DFT results

compound  symmetry  system  method  remark  result
MgZn2P2  P-3m1  -  DFT (PBEsol)  -  effective mass of electrons 0.21 m_e
V3Mo5N8  P-3m1  neutral vanadium-on-Mo antisite (site 2 of 3), 32-atom supercell, referenced to the pure elements  GAM  doubtful: it includes the strain energy of another functional's geometry  defect formation energy -1.28 eV
Mo2Ir3B5  Imm2  neutral B monovacancy (VB) (site 1 of 3), periodic cell with 50 atoms  r²SCAN+SOC  -  average DOS within approximately ±0.4 eV of the Fermi level 0.361 states/eV per atom
SrMgAgSn2  I-4m2  (100) surface plane, t_film = 9.2 Å  BEEF-vdW  doubtful  average DOS within approximately ±0.2 eV of the Fermi level 0.357 states/eV per atom
Ti3Fe5RuSi2Ge  Cm  -  HSE06 hybrid DFT  -  formation energy -0.37 eV per atom
Sc4Cu3AuGa4  Pm  -  r2SCAN meta-GGA  -  formation energy -0.62 eV per atom
Cs2InBr3Cl2  Cm  -  r2SCAN meta-GGA  -  effective mass of electrons 0.59 m_e
SrMgHfPt2  I-4m2  -  PET-OMAD-S (machine-learned potential)  -  bulk modulus B0 92 GPa
Pt2NiCu5  R3m  (11-20) surface, 6.6 Å film  optB88-vdW  -  net magnetic moment μ 0.09 Bohr magnetons per atom
Y2ScTe2  P4/mbm  (101) surface, 12.4 Å film  DFT (PBEsol)  -  average DOS within approximately ±0.2 eV of the Fermi level 1.114 states/eV per atom
HfZrW2C4  C2/m  -  MS-PBEl  -  average DOS within approximately ±0.4 eV of the Fermi level 0.278 states/eV per atom
Be4Si4SbNAs6  P1  -  r2SCAN meta-GGA  -  V/N 18.0 Å³ per atom
ordered CuTe0.5Se1.5  Cc  -  r2SCAN meta-GGA  -  lattice constant a 6.773 Å; b-axis lattice constant 11.56 Å; c lattice constant 7.582 Å; D_calc 5.832 g cm⁻³; mean nearest-neighbor separation 2.425 Å; conventional unit-cell parameter β 109.4 deg
BaSr2Te3  C2/c  -  HSE12s  -  directionally averaged hole effective mass (harmonic mean) 0.378 m_e; modulus of rigidity (Hill average) 20.27 GPa; E_VRH 50.48 GPa; Γ-point frequency of the computational cell's topmost phonon branch 137.2 cm⁻¹; Poisson's ratio (Voigt–Reuss–Hill average) 0.246; polycrystalline longitudinal elastic wave velocity vl 3.516 km s⁻¹
NiO2F  C2221  neutral F monovacancy (VF), periodic cell with 32 atoms  HSE06 hybrid DFT  -  average DOS within approximately ±0.4 eV of the Fermi level 0.082 states/eV per atom; spin polarization near the Fermi level 99.99 %; total spin moment ms of the cell 9 μ_B; largest local spin magnetic moment μ_spin 1.609 μ_B
Ag4CuZn5  P4/mmm  -  r2SCAN meta-GGA  -  average DOS within approximately ±0.2 eV of the Fermi level 0.245 states/eV per atom
spinel GeCu2O4  I41/amd  Mo atom occupying a Cu lattice site (MoCu), 1 in every 8 substituted  DFT (PBEsol)  doubtful: it relaxed to a cell whose proportions differ from the given one's by over 8%  total spin moment ms of the cell 1.091 μ_B; largest local spin magnetic moment μ_spin 0.571 μ_B
Sc6Cu5Zn  Cmmm  -  r2SCAN meta-GGA  -  formation energy -0.31 eV per atom
Na2AgP  Cmcm  K atom occupying a Na lattice site (KNa), 1 in every 16 substituted  SevenNet-0 (machine-learned potential)  -  substitutional energy 0.12 eV
ordered ZnSnAs1.5Sb0.5  C2  Au atom occupying a Zn lattice site (AuZn), 1 in every 8 substituted  DFT (PBEsol)  -  substitutional energy 0.68 eV
MgSn2HgSe4  P2/m  neutral Sn vacancy (site 1 of 2), 32-atom cell, from the pure elements  PET-OMAD-S (machine-learned potential)  -  defect formation energy 0.95 eV
KLi2Sb  -  slab model of the (010) surface, around 14 Å in thickness, indices relative to the ordered structure's axes, outermost Li exchanged for Na  HISS+SOC  -  E_vac − E_CBM 1.22 eV
Fe2AlCd11  Cm  -  PBEsol+DMFT  -  maximum dynamically screened moment of a d shell in the paramagnetic state 1.987 μ_B; highest instantaneous on-site magnetic moment of the d electrons 2.318 μ_B; quasi-particle mass in units of the bare band mass 3.818
Pb5HgTe6  C2/m  neutral Pb monovacancy (VPb) (site 3 of 3), periodic cell with 36 atoms  DFT (PBEsol)  doubtful: the cell's symmetry or starting geometry may have kept it from a lower structure  mean outward NN displacement Δr around the defect 0.014 Å; largest displacement of a host atom 0.253 Å